First-principles data

According to r2SCAN meta-GGA, the monoclinic C3Ti2V2 (001) surface (C2/m, No. 12) has a work function of 3.6 eV. According to r2SCAN meta-GGA, the rhombohedral C2Ta3 (01-15) surface (R-3m, No. 166) has a work function of 4.0 eV. According to rev-vdW-DF2, the trigonal InTe2 (10-11) surface (P-3m1, No. 164) has a work function of 5.1 eV. At the r2SCAN meta-GGA level, the orthorhombic IrY (010) surface (Cmcm, No. 63) shows a work function of 3.2 eV.